{"formula": "D019 MoIr3", "case": "antimony dopant on a molybdenum site (Sb_{Mo}), 1-in-6 replacement", "xc": "DFT-r2SCAN", "energy of substitution [eV]": 2.00}